1. third intermediate in the aqueous oxidation of the Zn-S bond of Zn(OH)(H2O)2-SH (a cluster model of ZnS) by Br2, 3 further explicit waters, etchant at 1 mol/L, multistep oxidation; at this point: with the bond whole and a new group other than water on the metal after the oxidant has split: B3LYP-D4/C-PCM r(Zn–S_leaving) 2.307 Å, d(Zn–Br) of the new bond 2.427 Å, angle between the newly formed bond and the leaving-group bond 115 degrees